- AgCl2Na (P4/mmm, No. 123): PW91 (remark: doubtful: it includes the strain energy of another functional's geometry) energy of mixing from AgCl and NaCl in the Fm-3m structure -5.931 meV/atom